AgPdO2 [Pmmm, #47]
functional: DFT (r2SCAN)
net magnetization: 0.00 μB per atom

Sr3PdAs2 [Pnma, #62], bromine in an interstitial position
functional: the study of a defect (r2SCAN+rVV10, against HSE06's band edges)
defect formation energy (DFE) with EF at the center of the band gap, under defect-favoring growth conditions: 2.73 eV
interstitial formation energy at mid-gap (elemental reference): -1.01 eV

Lu2CSe [R-3m, #166]
functional: DFT (r2SCAN)
net magnetization: 0.00 μB per atom

thorium titanate (ThTi2O6) [C2/m, #12], (10-1)-oriented surface, slab: large
functional: the study of adsorption in HSE06 (starting from r2SCAN's structures)
OH adsorption energy (HSE06): 1.749 eV

spinel Ho2CdS4
functional: hybrid DFT (HSE06)
remark: 4f levels left out
computed minimum direct energy gap: 2.07 eV
computed E_gap with SO coupling: 2.02 eV

Sr2CdO3 [C2/c, #15]
functional: DFT (r2SCAN)
bulk modulus B0: 71 GPa

Zr2Ta3Si4 [Pnma]
functional: DFT (r2SCAN)
ρ: 9.36 g/cm³
energy relative to the most stable decomposition products: 13 meV per atom
cohesive energy (E_coh): 6.84 eV atom⁻¹
electronic DOS g(EF): 0.34 per eV per atom

Na6CuGe2 [R-3m, #166]
functional: DFT (r2SCAN)
ΔHf: -0.10 eV atom⁻¹